DFT results

crystal; symmetry; method; softest optical mode frequency at q = 0 (negative if unstable) [1/cm]; ε∞ (isotropic average); isotropically averaged refractive index n(λ → ∞); refractive index difference ne − no; measured
Al2O3; P3121; PBEsol; 105.8; 2.790; 1.670; 0.006; "Al2O3 (phase not stated): electronic permittivity = 3.1, refractive index = 1.76 (mean index); Al2O3 (sapphire, R-3c): size of the birefringence = 0.008 (single crystal, at 1053 nm)"